DFT results

crystal & space group & case & functional & remark & result \\
\hline
Bi$_2$Y$_6$Sb$_3$Te & P$\bar{1}$, #2 & $\mathrm{W_{Sb}}$ (site 1 of 2), site fraction 1/9 & DFT (PBEsol) & - & average DOS within approximately ±0.4 eV of the Fermi level 0.329 states/eV per atom \\
Ca$_3$Sr$_2$Ba$_2$ & R$\bar{3}$m, #166 & $\mathrm{Hf_{Ca}}$ (next to 3 Ba, 1 Ca and 4 Sr), site fraction 1/12 & DFT (PBEsol) & - & ΔE$_{sub}$ 2.3 eV \\
VTi & P4/nmm, #129 & - & HSE03 & - & average DOS within approximately ±0.4 eV of the Fermi level 1.107 states/eV per atom \\
Ni3CuAl6 & P3m1 & Zn substituting for Cu, 1 in 4 & MGGAC & - & average DOS within approximately ±0.4 eV of the Fermi level 0.208 states/eV per atom \\
Ga$_3$CoLa$_3$Ge$_2$ & P$\bar{6}$2m, #189 & (10$\bar{1}$0) surface plane, 12.4 Å thin film & HSE06 hybrid DFT & - & average DOS within approximately ±0.2 eV of the Fermi level 0.225 states/eV per atom; electron spin polarization in an energy window around E$_F$ 18.25 %; max. atomic spin moment m$_s$ 1.359 μ_B \\
MgAg3Ga3 & - & (10-11) film, about 13 Å thick (on the ordered crystal's own axes), with Li for the outermost Ag & r2SCAN meta-GGA & - & average DOS within approximately ±0.2 eV of the Fermi level 0.285 states/eV per atom \\
Si7CGe6 & R3 & B substituting for Si (site 3 of 3), 1 in 14 & MS2 & - & calculated widest gap in the density of states around E$_F$ 0.885 eV; calculated gap between the highest occupied and lowest unoccupied levels 0.000 eV \\
CrZrB & P4/nmm, #129 & (001) surface plane, 20.1 Å thin film & DFT (PBEsol) & - & calculated E$_{gap}$ 0.0 eV \\
Sc$_3$NO$_3$ & P2$_1$/m, #11 & (010) surface plane, 4.7 Å thin film & HSE12 & - & calculated minimum direct band gap 3.782 eV \\
Ga$_2$Zn$_2$Mn$_3$ & C2/m, #12 & (100) surface plane, 4.5 Å thin film & DFT (PBEsol) & - & magnetic moment per atom 1.1 Bohr magnetons per atom \\
Ni3PdAu3In2 & Cm & - & MACE-MPA-0 (machine-learned potential) & - & atomic volume 16 Å³ per atom \\
SnC$_6$Si & I$\bar{4}$, #82 & - & HSE06 hybrid DFT & - & mass density 5.194 g/cm3; avg. NN distance r$_{NN}$ 1.702 Å; a 4.223 Å; c-axis lattice parameter 7.847 Å; average bond length from C to its 4 closest atoms 1.745 Å \\
AlGaScN$_3$ & P6$_3$mc, #186 & $\mathrm{C_{N}}$ (next to 3 Al and 1 Sc), site fraction 1/18 & r2SCAN meta-GGA & - & a 3.277 Å; c-axis lattice parameter 15.67 Å; avg. dopant–NN distance (4 neighbors) 2.074 Å; ΔV$_{atom}$/V$_{atom}$ 0.824 % \\
Sn$_2$PdLa & Cmcm, #63 & - & DFT (PBEsol) & - & atomic volume 25 Å³ per atom \\
CdAt$_2$ & R$\bar{3}$m, #166 & - & PBEsol+D3 & - & electron effective mass 0.12 mₑ \\
MnCaSrO$_4$ & I4mm, #107 & $\mathrm{Mn_{Sr}}^{0}$, 28-site supercell, all Δμ = 0 relative to the elemental phases & r2SCAN meta-GGA & - & E$_f$ 3.7 eV \\
CaPtSi & P213 & (001) surface, 9.5 Å film & rMS-RPBEl & - & average DOS within approximately ±0.2 eV of the Fermi level 0.565 states/eV per atom \\
Hg$_7$Se$_2$Te$_5$ & Cm, #8 & $\mathrm{Sb_{Se}}$ (site 1 of 2), site fraction 1/6 & r²SCAN+D3(BJ)-ATM & - & calculated gap between the highest occupied and lowest unoccupied levels 0.000 eV \\
InCu$_2$Ce & Fm$\bar{3}$m, #225 & - & LDA+SOC & - & magnetic moment per atom 0.0 Bohr magnetons per atom \\
Ga$_2$InP$_2$Sb & Cm, #8 & - & DFT (PBEsol) & without LO-TO splitting & top zone-centre optical mode 358 1/cm \\
HgPd$_5$P & P4/mmm, #123 & $\mathrm{V_{Hg}}^{0}$, 28-site supercell, all Δμ = 0 relative to the elemental phases & DFT (PBEsol) & - & E$_f$ 2.5 eV \\
Nb$_3$Ti$_3$Zr & P2$_1$/m, #11 & (110) surface plane, 7.7 Å thin film & HSE06 hybrid DFT & - & calculated E$_{gap}$ 0.0 eV \\
WPt & Amm2 & Co substituting for Pt (next to 4 Pt and 8 W), 1 in 18 & DFT-LDA & doubtful: it includes the strain energy of another functional's geometry & ΔE$_{sub}$ 0.7 eV \\
B$_5$P$_2$AsBiSb & P1, #1 & - & PBEsol+D3(BJ) & - & electron effective mass 0.27 mₑ \\